Calculated properties

Q: What does PBE give for MnNi3 (Pmmm)?
A: The average Fermi velocity is 2.083 10⁵ m/s, the spin polarisation of the electronic states near the Fermi level is -23.85 % and the largest local spin magnetic moment μ_spin is 3.158 μB.
In the lab, MnNi3 (phase not stated) shows an ordered moment of 3.2 μB (for Mn, ordered alloy, approximate, neutron diffraction and magnetization).